Simulation summary

[PBEsol] ordered GaAs0.25P0.25Sb0.5 (C2/m, no. 12), 1 + 1 superlattice: mean distance from P to its 6 nearest neighbours = 2.545 Å, mean distance from As to its 6 nearest neighbours = 2.620 Å
[r2SCAN+D3(BJ)] Po3AsP (P2/m), 1 + 1 superlattice: mean distance from P to its 6 nearest neighbours = 2.920 Å, mean distance from As to its 6 nearest neighbours = 2.972 Å